| Crystal | Symmetry | Case | Theory | Remark | Result |
|---|---|---|---|---|---|
| Ti₂NbCN₂(001) slab | I4/mmm | t_film = 12.8 Å | HSE12 | - | calculated E_g 0.0 eV |
| SrPuO₄(112̄0) slab | R3̄m | t_film = 5.8 Å | GGA-PBEsol | - | maximum local spin moment 2.675 μ_B |
| VWGeSi3 | P4mm | - | GGA-PBEsol | - | c33 442.3 GPa; c44 202.8 GPa; ν_VRH 0.177; polycrystalline P-wave velocity 7.137 km s⁻¹; aggregate shear-wave velocity V_S 4.471 km s⁻¹; Debye temperature (elastic) 618.1 K |
| CaZn₂Sb₂(010) slab | Amm2 | t_film = 12.9 Å | DFT-LDA | doubtful: it includes the strain energy of another functional's geometry | surface formation energy 0.6 J m⁻² |
| La₂InBi₅ | Cmmm | Sn_In, 1 out of 4 | HSE | - | ΔE_sub 0.1 eV |
| MgO₂ | Pa3̄ | Na_Mg, 1 out of 16 | r²SCAN+D3(BJ)-ATM | - | ΔE_sub 4.4 eV |
| AlB₂(112̄0) slab | P6/mmm | t_film = 6.0 Å | r²SCAN+D3(BJ) | doubtful: it includes the strain energy of another functional's geometry | surface formation energy 2.5 J m⁻² |
| Ag₂ZnSiO₄(100) slab | I4̄ | t_film = 4.9 Å | GGA-PBEsol | - | surface formation energy 0.6 J m⁻² |
| NaCl-type RuH(110) slab | - | t_film = 9.8 Å | HISS | doubtful: it includes the strain energy of another functional's geometry | surface formation energy 2.6 J m⁻² |
| YbAl₂Si₂(112̄0) slab | P3̄m1 | t_film = 16.5 Å | HSE | doubtful: it includes the strain energy of another functional's geometry | surface formation energy 1.0 J m⁻² |
| Sc₈Ni₆InSn | P2/m | - | OFR2 | - | electronic density of states near the Fermi level (within about 0.4 eV) 0.674 states/eV per atom |
| TeSe₂ | C2/m | two-dimensional crystal, 1L nanosheet | HSE06+D3 | - | energy of cleavage 0.2 J m⁻² |